DFT results

orthorhombic perovskite lanthanum gallium oxide, Co atom occupying a Ga lattice site, site fraction 1/8 by r²SCAN (remark: doubtful: two programs disagree under PBEsol) → total spin moment per cell 4 Bohr magnetons, maximum local spin moment 3.031 Bohr magnetons